Simulation summary

Calculations on the gas-phase abstraction Ir(acac)(cod) + OH → Ir(CH3C(O)CHC(CH2)O)(cod) + H2O (acac: acetylacetonate, cod: 1,5-cyclooctadiene) with transition-state theory with Eckart tunneling on PW6B95-D3(BJ)//ωB97X-D3(BJ) (remark: not checked against measurements; part of the path wasn't followed, so the barrier may be higher; overstated, as the saddle lies below the reactants) yield a log10 of the rate constant in cm³ molecule⁻¹ s⁻¹ (100 °C, high-pressure limit) of -11.9, a log10 of the rate constant in cm³ molecule⁻¹ s⁻¹ (200 °C, high-pressure limit) of -12.3, a log10 of the rate constant in cm³ molecule⁻¹ s⁻¹ (300 °C, high-pressure limit) of -12.6 and a log10 of the rate constant in cm³ molecule⁻¹ s⁻¹ (400 °C, high-pressure limit) of -12.7. With transition-state theory with Eckart tunneling on PBE0-D3(BJ)//ωB97X-D3(BJ), we obtain for CoCl$_2$ + CH$_3$ → CoCl + CH$_3$Cl (abstraction, gas phase) (remark: not checked against measurements; part of the path wasn't followed, so the barrier may be higher) a log10 of the rate constant in cm³ molecule⁻¹ s⁻¹ (100 °C, high-pressure limit) of -16.5, a log10 of the rate constant in cm³ molecule⁻¹ s⁻¹ (200 °C, high-pressure limit) of -15.0, a log10 of the rate constant in cm³ molecule⁻¹ s⁻¹ (300 °C, high-pressure limit) of -14.1 and a log10 of the rate constant in cm³ molecule⁻¹ s⁻¹ (400 °C, high-pressure limit) of -13.6.